Simulation summary

According to r2SCAN, an O atom (bonded to 4 In at 2.17 to 2.23 Å) in amorphous ternary oxide containing indium and zinc in a mole ratio of 2 to 1 (defect-free quenched configuration #3) (remark: such values missed their lab check; a learned potential made the glass; the sign means little, as η is near 1) has a ¹⁷O C_Q of 2.27 MHz and an EFG asymmetry parameter η of 0.98.
According to B3LYP-D4/C-PCM with 12 explicit outer waters, aqueous-phase [Sn(H3SiO4)(OH)(H2O)2] (seesaw, singlet, ligand bound by 1 O, protonated at O ×3; ligand, in any protonation state: silicate) has a mean Sn–O_ligand bond distance of 2.130 Å, an average tin–hydroxide bond distance of 2.133 Å, a mean Sn–O(water) bond distance of 2.600 Å, a count of donated hydrogen bonds to outer-sphere water of 6 and a number of HOH···solute hydrogen bonds from the outer waters of 8.
According to r2SCAN ΔSCF, Be on Ga's site next to S on O's site in β-Ga2O3 [C2/m] (charge -1, on the Ga site with 4 O at 1.84 to 1.87 Å and the O site with 3 Ga at 1.84 to 1.94 Å, atom: Be with 3 O at 1.62 to 1.68 Å and 1 S at 2.13 Å, part of the defect) (remark: such values missed their lab check, which had only other elements; functionals differ on Be's initial-state shifts) has an initial-state contribution to the Be 1s core-level shift relative to substitutional Be on the Ga site in charge state -1 of 0.07 eV and a final-state contribution to the Be 1s core-level shift relative to Be on the Ga site in charge state -1 of -0.30 eV.
At the RPBE//rev-vdW-DF2 level, the surface reaction cyclo[CH(SiI)CHCHCHCH](ads) → cyclo[CH(Si)CHCHCHCH](ads) + I(ads) on CoSi2(110) with mixed Co/Si termination (remark: not checked against measurements) shows a ΔE of reaction with adsorbates at infinite separation of -0.62 eV.
According to r2SCAN, R3m InGaZnO4 with Lu substituted for 6.25% of the In atoms (7.7×10²⁰ cm⁻³) (periodically doped crystal, Ga and Zn segregated by layer, neutral dopants, cell held at the pristine r2SCAN size and shape, no spin-orbit interaction) (remark: not checked against measurements) has a host-band free-carrier count per dopant of 0.00.
At the r2SCAN level, the nitrogen–hydrogen complex (N_O–H_i) in bixbyite In2O3 (spin magnetic moments of 1 and 0 μB in charge states +3 and +2, respectively, metastable in charge state +3) (remark: it has rearranged away from the named sites; one charge is never the lowest (negative U); the pair isn't bound at some charges; one charge would lose its carrier to a band; from an extrapolated curve; such values missed their lab check) shows an E(q = +3, Req of q = +2) − E(q = +3, Req of q = +3) of 0.96 eV.
At the RPBE//rev-vdW-DF2 level, the reaction SiH2Cl2* → SiH2Cl* + Cl* on Si-terminated tetragonal WSi2(112) precovered with 4.0 N(CH3)2 per nm² (1.24 nm² cell) (remark: the barrier may be too high, as the path starts above the reactants' lowest state) shows a reverse barrier height, Eb,rev, from products at infinite separation on the surface of 2.01 eV, a transition-state energy referenced to the vapour-phase reactant of 2.32 eV and a coverage-induced shift of the transition-state energy from its clean-surface value, both relative to the gas phase of 1.54 eV.
According to HSE06, La on Zr's site next to Ti on Hf's site in HfZrO4 [Pc] (an ordered alloy, in its lowest form at each charge) (remark: its two charges lie on unlike sites or axes; not checked against measurements) has an E(-1/-2) - E_VBM of 3.91 eV, a pressure coefficient of the energy separation from the VBM up to the (-1/-2) level of 20 meV/GPa and a linear pressure coefficient of E_CBM − ε(-1/-2) of -9 meV/GPa.
At the B2GP-PLYP-D3(BJ)//ωB97X-D3(BJ) level, the gas-phase dissociation Pd(OH)(hfac) → Pd(OH) + hfac (hfac: hexafluoroacetylacetonato) (remark: not checked against measurements) shows a bond dissociation energy at 0 K of 3.20 eV.
At the ωB97X-D3(BJ) level, the product complex of the gas-phase ligand exchange Sc(MeCp)3 + AlCl3 → Sc(MeCp)2Cl + Al(MeCp)Cl2 (singlet) shows a d(Al–C) for the bond formed by the reaction of 2.22 Å and a Mayer bond index of the Al-C bond that the reaction creates of 2.17.
According to LDA, Be+Zr co-substituted GaN in the zinc blende structure (cation site fractions: Be 8.33%, Zr 8.33%) (0 GPa, Ga40Be4Zr4N48 quasirandom supercell, single configuration) (remark: not checked against measurements) has a lattice parameter a of 4.456 Å.
At the HSE06 ΔSCF level, an N atom (bonded to 1 Al at 1.90 Å and 3 Ga at 1.94 to 1.98 Å; 3.2 Å from the defect's centre; 1.0 Å into the Al0.25Ga0.75N from the interface at the Ga face (0001) of GaN) at an N vacancy (charge +1; 1.0 Å into the Al0.25Ga0.75N from the interface at the Ga face (0001) of GaN) in a stack of fully strained Al0.25Ga0.75N epilayer on GaN(0001) (remark: atoms' shifts narrowly missed their lab check; one small model of the interface; the alloy is an ordered stand-in; includes this model's interface dipole) shows a N 1s core-level shift relative to the mean binding energy inside defect-free GaN of 0.42 eV.
According to r2SCAN with a full core hole, an O atom (neighbours In at 2.09 Å (which has 5 O), In at 2.15 Å (7 O), Zn at 2.17 Å (5 O), In at 2.18 Å (5 O)) in amorphous indium gallium zinc oxide with an atomic ratio of In:Ga:Zn = 3:1:2 (defect-free, melt-quenched sample 7, broadened by 1 eV, energy scale aligned to the experimental peak of ZnO) (remark: such values missed their lab check; a learned potential made the glass) has an onset energy of the oxygen K-edge NEXAFS spectrum at the 0.25 Mb level of 531.70 eV, a centroid energy of the O K-edge absorption spectrum between 528 and 548 eV of 538.18 eV, a 1st peak energy in O K-XANES (of 2 peaks) of 533.3 eV and an O K-edge XAS peak position (peak 2 of 2) of 538.4 eV.
At the r2SCAN+rVV10 in VASP level, HfCp(NMe2)3 adsorbed on fluorinated bixbyite Y2O3(111), with 3.1 bridging F per nm² (coverage 0.52 per nm², intact) (remark: not checked against measurements) shows an energy of adsorption, negative when adsorption is favorable of -1.94 eV.
At the PBEsol on rescaled r2SCAN geometries level, a freestanding NW (wire axis ∥ [110], D = 0.94 nm) of Al3Ti [#139] (tI8 D0₂₂ lattice, 24 atoms per period along the axis, as Al18Ti6) shows a N(EF) of 0.809 states/(eV atom).
According to transition-state theory with Eckart tunneling on CCSD(T)//ωB97X-D3(BJ), WOF4 + SiCl4 → WOClF3 + SiCl3F (gas-phase ligand exchange) (remark: not checked against measurements; part of the path wasn't followed, so the barrier may be higher; its basis overbinds saddles with such heavy atoms, so the barrier is probably too low) has a decadic logarithm of the reaction rate constant in cm³ per molecule per second at 100 °C in the high-pressure limit of -25.4, a decadic logarithm of the reaction rate constant in cm³ per molecule per second at 200 °C in the high-pressure limit of -23.2, a decadic logarithm of the reaction rate constant in cm³ per molecule per second at 300 °C in the high-pressure limit of -21.7 and a decadic logarithm of the reaction rate constant in cm³ per molecule per second at 400 °C in the high-pressure limit of -20.6.